Calculated properties

## tetragonal Sr2FeAsO6 (#87), spins ferromagnetic
HLE17 results
magnetic moment per atom: 0.5 μB per atom

## triclinic Cd2NiC10N4O8H14Cl4 (#2)
DFT (PBEsol) results
magnetic moment per atom: 0.0 μB per atom

## cubic VPd3 (#221)
DFT (PBEsol) results
magnetic moment per atom: 0.3 μB per atom

## tetragonal CrRu2ZnN (#123)
DFT-LDA results
magnetic moment per atom: 0.4 μB per atom

## cubic Fe3As (#223)
DFT (PBEsol) results
magnetic moment per atom: 1.7 μB per atom

## CsCrSO6 (P312), spins 120° spiral
HSE06 hybrid DFT results
magnetic moment per atom: 0.0 μB per atom

## CoNi2Cu2Al5 (P4mm)
HSE06 hybrid DFT results
magnetic moment per atom: 0.1 μB per atom

## tetragonal Sc3CoAg2 (#123), +2.25% biaxial strain in the (001) plane, other dimensions held
DFT (PBEsol) results
magnetic moment per atom: 0.1 μB per atom